{"compound": "BaPbZr2O6", "space_group": "P4/mmm, tetragonal", "method": "DFT (LDA)", "volume [Å3/atom]": 14.1}
{"compound": "TiSiTe2", "space_group": "Pmm2, orthorhombic", "method": "DFT (LDA)", "remark": "without LO-TO splitting", "ω_max(Γ) [1/cm]": 275}
{"compound": "vacancy-ordered double perovskite Rb2SnCl6", "space_group": "Fm-3m", "method": "PBE+D3(BJ)", "remark": "doubtful", "hole effective mass (harmonic mean over directions) [m_0]": 1.498}
{"compound": "K2SeBr6", "space_group": "Fm-3m", "system": "+2.25% biaxial strain in the (001) plane, other dimensions held", "method": "DFT-PBEsol", "remark": "doubtful", "hole effective mass (harmonic mean over directions) [m_0]": 1.018}
{"compound": "HfZr2TiSi4", "space_group": "Pm, monoclinic", "method": "revPBE", "density of states within about 0.2 eV of the Fermi energy [states/eV per atom]": 0.280}
{"compound": "K2TaNbO6", "space_group": "P4/mmm", "method": "DFT-PBE", "me* [m_0]": 0.41}
{"compound": "Sr6Y2V4O15", "space_group": "C2, monoclinic", "method": "DFT-r2SCAN", "maximum local spin moment [μB]": 1.790}
{"compound": "AgAlTe2", "space_group": "R3m, rhombohedral", "method": "DFT-PBE", "density of states within about 0.2 eV of the Fermi energy [states/eV per atom]": 0.161, "mean carrier speed at the Fermi energy [10⁵ m/s]": 3.036}
{"compound": "WMoAl10", "space_group": "P312", "method": "PET-OMat-S (machine-learned potential)", "volume [Å3/atom]": 15.4}
{"compound": "NbGeO4", "space_group": "Cmmm, orthorhombic", "method": "DFT-PBE", "compression modulus [GPa]": 208}
{"compound": "TaWO4", "space_group": "Cmmm, orthorhombic", "method": "DFT-PBEsol", "density of states within about 0.2 eV of the Fermi energy [states/eV per atom]": 0.443}
{"compound": "Mo3Ni", "space_group": "Pm-3m", "system": "on the lattice of Fe3Ni", "method": "PET-OMat-S (machine-learned potential)", "compression modulus [GPa]": 731}
{"compound": "Sc5In2N7", "space_group": "R-3m", "method": "PET-OMat-S (machine-learned potential)", "G_VRH [GPa]": 114.4, "Hill Young's modulus EH [GPa]": 283.7, "elastic modulus C11 [GPa]": 364.4, "elastic modulus C12 [GPa]": 101.3, "elastic modulus C13 [GPa]": 89.06, "elastic modulus C33 [GPa]": 353.3}
{"compound": "Ag3PbP7", "space_group": "P2_1/m, monoclinic", "method": "DFT-r2SCAN", "density [g/cm^3]": 5.396, "mean NN distance [angstrom]": 2.316, "a-axis length [angstrom]": 6.459, "lattice parameter b [angstrom]": 11.31, "unit cell dimension c [angstrom]": 6.652, "angle between the a and c axes of the conventional cell [deg]": 108.7}
{"compound": "KAuO5", "space_group": "Ibam", "method": "DFT-PBE", "me* [m_0]": 1.38}
{"compound": "LuF3", "space_group": "P-3m1, trigonal", "method": "DFT-PBEsol", "a-axis length [angstrom]": 3.868, "unit cell dimension c [angstrom]": 4.270, "density [g/cm^3]": 6.963, "mean NN distance [angstrom]": 2.208, "distance from lutetium to the closest atom in its first coordination shell [angstrom]": 2.135, "first-shell Lu bond distance (max.) [angstrom]": 2.280, "expt.": "LuF3 (Pnma): density = 8.44 g/cm³"}
{"compound": "Sr2PVO6", "space_group": "I4/mmm, tetragonal", "method": "PBE+U", "a-axis length [angstrom]": 5.345, "unit cell dimension c [angstrom]": 7.725}
{"compound": "Fe", "space_group": "Fm-3m, cubic", "method": "DFT-PBE", "remark": "doubtful", "maximum local spin moment [μB]": 1.002, "expt.": "Fe (fcc, Fm-3m): ordered moment = 0.7 μB (for Fe, metastable fcc phase)"}
{"compound": "YScIn2N4", "space_group": "Fmmm", "system": "+3% uniaxial strain along [010]", "method": "vdW-DF", "volume [Å3/atom]": 13.9}
{"compound": "HfTa3Si4", "space_group": "Pm", "method": "PET-OMat-S (machine-learned potential)", "G_VRH [GPa]": 93.28, "Hill Young's modulus EH [GPa]": 240.4}
{"compound": "MnS", "space_group": "R-3m, rhombohedral", "method": "MACE-MPA-0 (machine-learned potential)", "G_VRH [GPa]": 33.08, "Hill Young's modulus EH [GPa]": 82.39, "Hill-averaged Poisson ratio": 0.245, "longitudinal sound velocity vl (polycrystalline) [km/s]": 4.767, "polycrystalline transverse sound velocity [km/s]": 2.770, "θD from elastic constants [K]": 357.6, "expt.": "MnS (NaCl structure, Fm-3m): Debye temperature = 420 K (from elastic constants, from measured elastic constants)"}
{"compound": "Pb3S2Se", "space_group": "P-3m1", "system": "+1.6% biaxial strain in the (0001) plane, other dimensions held", "method": "DFT-PBE", "computed lowest direct bandgap [eV]": 0.291}
{"compound": "BiSbTe3", "system": "nanosheet", "method": "PBE+D3", "remark": "doubtful", "electron affinity (EA) [eV]": 3.61}
{"compound": "Hf3Ta3C4", "space_group": "P-3m1, trigonal", "system": "pressure: 5 GPa", "method": "DFT-PBEsol", "density of states within about 0.2 eV of the Fermi energy [states/eV per atom]": 0.437}